DFT results

rutile SnO2, In-on-Sn substitution, charge 0, spin 1/2, about Cs symmetry, nucleus: Sn with 6 O at 2.04 to 2.08 Å, 4.89 Å from the atom with the most spin, mean of 2 alike by DD-PBE0 on HSE06 geometries -> net spin on the atom (in its Voronoi cell) 0.000 electrons
monoclinic HfO2 in #14, H interstitial paired with a Ta-on-Hf substitution, charge -1, spin 1/2, about C1 symmetry, nucleus: Hf with 7 O at 2.07 to 2.25 Å, 3.49 Å from the atom with the most spin by r2SCAN on HSE06 geometries -> net spin on the atom (in its Voronoi cell) 0.010 electrons
4H-SiC, O interstitial paired with a Be-on-Si substitution, 4H polytype, charge -1, spin 1/2, on the quasi-cubic site of Si, about Cs symmetry, nucleus: Si with 1 O at 1.67 Å and 3 C at 1.83 to 1.87 Å, 2.49 Å from the atom with the most spin by HSE06 hybrid DFT -> net spin on the atom (in its Voronoi cell) 0.015 electrons, net s spin on the atom (in its PAW sphere) 0.005 electrons, net p spin on the atom (in its PAW sphere) 0.003 electrons, net d spin on the atom (in its PAW sphere) 0.006 electrons
α-Al2O3 in #167, Mo-on-Al substitution, charge 0, spin 3/2, about C3 symmetry, nucleus: Al with 6 O at 1.82 to 1.99 Å, 3.27 Å from the atom with the most spin, mean of 3 alike by DD-PBE0 on HSE06 geometries -> net spin on the atom (in its Voronoi cell) 0.004 electrons